Simulation summary

| compound | symmetry | case | theory | remark | result |
|---|---|---|---|---|---|
| Ba6Hf3TaMoTcO18 | Pm | - | r2SCAN | - | computed band-gap energy 0.39 eV |
| ScRh3O6 | P21/c | non-spin-polarized | r2SCAN | - | theoretical density 6.90 g/cm³; cohesive energy (E_coh) 5.36 eV/atom |
| AgPt2S3 | P-3m1 | - | GW (G0W0 from r2SCAN) | - | computed band-gap energy 0.61 eV |
| CaZnUO5 | C2/m | - | r2SCAN | - | computed band-gap energy 1.58 eV |
| Nb3S4 | C2/m | - | r2SCAN+rVV10 | - | site magnetic moment (max.) 0.91 Bohr magnetons; μ_0M_s 0.00 T; modulus of the electron spin polarization P(E_F) 0.00 %; E(lowest non-FM order) − E(FM) -91 meV per magnetic atom |
| MnCd | Pm-3m | - | r2SCAN | the magnetic order is undecided | magnetic moment 2.06 Bohr magnetons per atom |
| La2TbTiO6 | P21/m | - | r2SCAN+U | 4f levels left out | computed band-gap energy 1.70 eV |
| γ-copper monoiodide | - | - | r2SCAN+rVV10 | - | magnetic moment 0.00 Bohr magnetons per atom |
| Sc5Si6 | Cmmm | - | r2SCAN | - | formation enthalpy -0.76 eV/atom |
| ThTe2I2 | P-1 | - | r2SCAN+rVV10 | - | theoretical density 6.05 g/cm³; E_compound − E_competing phases -5 meV/atom; cohesive energy (E_coh) 4.01 eV/atom |
| titanium carbosilicide MAX phase | - | - | r2SCAN | - | critical shear strain γ_c at peak stress 12 %; τ_ideal on (001) along [100] 14.7 GPa |
| KNiCoSe2 | I-4m2 | - | PBEsol | - | bulk modulus K 45 GPa |
| MoNi | P4/nmm | - | r2SCAN | - | theoretical density 9.87 g/cm³; E_compound − E_competing phases 97 meV/atom; cohesive energy (E_coh) 5.08 eV/atom; D(E_F) 0.81 per eV per atom |
| ZrCo3(0001) surface | R-3m | - | r2SCAN | - | electron work function 3.19 eV |
| Er2Mn3Rh4B6 | R-3m | - | r2SCAN | 4f moments left out | site magnetic moment (max.) 3.78 Bohr magnetons; μ_0M_s 0.00 T; modulus of the electron spin polarization P(E_F) 0.00 %; E(lowest non-FM order) − E(FM) -116 meV per magnetic atom |
| Ag2HgZnF4 | I-42m | - | r2SCAN | - | formation enthalpy -1.44 eV/atom |